With transition-state theory on HSE06-D3(BJ)//r2SCAN+rVV10, we obtain for the reaction BuPO3H2 → O2P(OH)Bu* + H* (by O-H scission, opening one of the surface's Si-O bonds; BuPO3H2 = butylphosphonic acid) on methyl-terminated amorphous SiO2 with residual OH (2.8 Si-CH3 and 1.4 OH per nm²), a model of SiOCH (surface cell area 1.45 nm², p = 10 Pa) (remark: r2SCAN+rVV10 missed its lab check on sticking probabilities; a lower path may exist; one patch of a glass that a learned potential made; the slab may have a lower form; with estimated vibrations) a log10 k_fwd (k_fwd in s⁻¹, adsorbed reactant) at 250 °C of -4.5.

With transition-state theory on optB88-vdW//r2SCAN+rVV10, we obtain for the reaction [S]* + Hf(OtBu)4 → OtBu* + [S]Hf(OtBu)3* (Hf(OtBu)4 = tetrakis(tert-butoxo)hafnium) at a full inhibitor layer of butanethiol (bound by BuSH → C4H9* + S* + ½ H2; 2.7 per nm²), less one molecule per cell, on bare W(110) (1.48 nm² cell, gas at 10 Pa) (remark: not checked against measurements; from a constrained structure, not a true saddle; with estimated vibrations) a log10 k_fwd (k_fwd in s⁻¹, adsorbed reactant) at 250 °C of -1.9.

Calculations on the reaction [C2H3O2]* + RuCpEt(CO)2 → [C2H3O2]Ru(C5H5)Et(CO)* + CO (RuCpEt(CO)2 = dicarbonyl(cyclopentadienyl)(ethyl)ruthenium) at a full inhibitor layer of acetic acid (bound by AcOH + NH2* → C2H3O2* + NH3; 4.3 per nm²) on NH2/NH-terminated amorphous Si3N4 (4.3 NH2/nm², 4.3 NH/nm²) (surface cell area 1.16 nm², p = 10 Pa) with transition-state theory on rev-vdW-DF2//r2SCAN+rVV10 (remark: not checked against measurements; from a constrained structure, not a true saddle; its edge-sharing tetrahedra may be unusually reactive; one patch of a glass that a learned potential made; the slab has a lower form; with estimated vibrations) yield a log10 k_fwd (k_fwd in s⁻¹, adsorbed reactant) at 250 °C of -10.6.

With transition-state theory on rev-vdW-DF2//r2SCAN+rVV10, we obtain for the reaction [C5H14NSi]* + Hf(OtBu)4 → OtBu* + [C5H14NSi]Hf(OtBu)3* (Hf(OtBu)4 = tetrakis(tert-butoxo)hafnium) at a full inhibitor layer of (dimethylamino)trimethylsilane (bound by SiMe3(NMe2) → SiC5H14N* + ½ H2; 1.9 per nm²) on bare Ru(0001) slab (surface cell area 1.57 nm², p = 10 Pa) (remark: not checked against measurements; a structure isn't fully relaxed; from a constrained structure, not a true saddle; with estimated vibrations) a log10 k_fwd (k_fwd in s⁻¹, adsorbed reactant) at 250 °C of -10.5.